First-principles data

* ScNbSi2 (#31): PBE heat of formation -0.74 eV/atom
* ordered ScAl0.5Ga0.5O3 (#146): PBEsol (remark: doubtful) mh* (harmonic average over directions) 2.598 m_e